Calculated properties

H interstitial in amorphous In-Ga-O (In:Ga = 2:1), 180-atom model no. 7 | HISS + transition-state theory with r²SCAN prefactors (remark: a learned potential made the glass; the activation energy is too high, to judge by measurements) | log10 diffusion coefficient (cm²/s) of the defect with charge +1 at T = 100 °C: -22.9 | log10 diffusion coefficient (cm²/s) of the defect with charge +1 at T = 200 °C: -18.1 | log10 diffusion coefficient (cm²/s) of the defect with charge +1 at T = 300 °C: -15.0 | log10 diffusion coefficient (cm²/s) of the defect with charge +1 at T = 400 °C: -12.8
H interstitial in amorphous Ga2O3, 180-atom model no. 5 | r²SCAN + transition-state theory (remark: a learned potential made the glass; the activation energy is too high, to judge by measurements) | log10 diffusion coefficient (cm²/s) of the defect with charge +1 at T = 100 °C: -19.7 | log10 diffusion coefficient (cm²/s) of the defect with charge +1 at T = 200 °C: -15.8 | log10 diffusion coefficient (cm²/s) of the defect with charge +1 at T = 300 °C: -13.3 | log10 diffusion coefficient (cm²/s) of the defect with charge +1 at T = 400 °C: -11.5
H_i defect in amorphous In-Ga-Zn oxide, cation ratio In:Ga:Zn = 3:2:1, 174-atom model no. 8 | r²SCAN + transition-state theory (remark: a learned potential made the glass; the activation energy is too high, to judge by measurements) | log10 diffusion coefficient (cm²/s) of the defect with charge +1 at T = 100 °C: -15.8 | log10 diffusion coefficient (cm²/s) of the defect with charge +1 at T = 200 °C: -12.7 | log10 diffusion coefficient (cm²/s) of the defect with charge +1 at T = 300 °C: -10.8 | log10 diffusion coefficient (cm²/s) of the defect with charge +1 at T = 400 °C: -9.5
oxygen vacancy in amorphous mixed Ga–Zn oxide, metal ratio Ga:Zn = 1:1, 162-atom model no. 4 | HSE06 + transition-state theory with r²SCAN prefactors (remark: a learned potential made the glass; not checked against measurements; corrected for the glass's own relaxation) | log10 diffusion coefficient (cm²/s) of the defect with charge +2 at T = 100 °C: -25.9 | log10 diffusion coefficient (cm²/s) of the defect with charge +2 at T = 200 °C: -20.8 | log10 diffusion coefficient (cm²/s) of the defect with charge +2 at T = 300 °C: -17.5 | log10 diffusion coefficient (cm²/s) of the defect with charge +2 at T = 400 °C: -15.2
V_O defect in amorphous InGaZnO4 generated with a cooling rate of 270 K/ps, 168-atom model no. 3 | DD-PBE0 + transition-state theory with r²SCAN prefactors (remark: a learned potential made the glass; not checked against measurements; corrected for the glass's own relaxation) | log10 diffusion coefficient (cm²/s) of the defect with charge +2 at T = 100 °C: -19.5 | log10 diffusion coefficient (cm²/s) of the defect with charge +2 at T = 200 °C: -15.8 | log10 diffusion coefficient (cm²/s) of the defect with charge +2 at T = 300 °C: -13.4 | log10 diffusion coefficient (cm²/s) of the defect with charge +2 at T = 400 °C: -11.7
V_O in amorphous In-Ga-Zn-O (In:Ga:Zn = 2:3:1 at. ratio), 174-atom model no. 5 | HISS + transition-state theory with r²SCAN prefactors (remark: a learned potential made the glass; not checked against measurements) | log10 diffusion coefficient (cm²/s) of the defect with charge +2 at T = 100 °C: -24.1 | log10 diffusion coefficient (cm²/s) of the defect with charge +2 at T = 200 °C: -19.2 | log10 diffusion coefficient (cm²/s) of the defect with charge +2 at T = 300 °C: -16.1 | log10 diffusion coefficient (cm²/s) of the defect with charge +2 at T = 400 °C: -13.9
an O vacancy in amorphous Ga-Zn oxide (Ga:Zn = 1:2), 156-atom sample no. 7 | r²SCAN + transition-state theory (remark: a learned potential made the glass; not checked against measurements; corrected for the glass's own relaxation) | log10 diffusion coefficient (cm²/s) of the defect with charge +2 at T = 100 °C: -18.6 | log10 diffusion coefficient (cm²/s) of the defect with charge +2 at T = 200 °C: -14.8 | log10 diffusion coefficient (cm²/s) of the defect with charge +2 at T = 300 °C: -12.4 | log10 diffusion coefficient (cm²/s) of the defect with charge +2 at T = 400 °C: -10.6
H interstitial in amorphous In-Ga-O (In:Ga = 1:2), 180-atom model no. 7 | DD-PBE0 + transition-state theory with r²SCAN prefactors (remark: a learned potential made the glass; the activation energy is too high, to judge by measurements) | log10 diffusion coefficient (cm²/s) of the defect with charge +1 at T = 100 °C: -19.3 | log10 diffusion coefficient (cm²/s) of the defect with charge +1 at T = 200 °C: -15.6 | log10 diffusion coefficient (cm²/s) of the defect with charge +1 at T = 300 °C: -13.2 | log10 diffusion coefficient (cm²/s) of the defect with charge +1 at T = 400 °C: -11.5